DFT results

At the r²SCAN with HSE06 band edges level, a H interstitial (H_i) in Ba3HfF10 [Cmcm] (in the growth that favours it most) shows a formation energy with Fermi level at valence band top (charge +1) of -3.71 eV, a formation energy with Fermi level at valence band top (charge 0) of 3.06 eV and a formation energy with Fermi level at valence band top (charge -1) of 7.99 eV.
At the r2SCAN meta-GGA level, the (110) surface of ScNi [Pm-3m] (ending in ScNi over ScNi) shows an outer atoms move out from slab middle (Ni) of -0.27 Å and an outer atoms move out from slab middle (Sc) of 0.04 Å.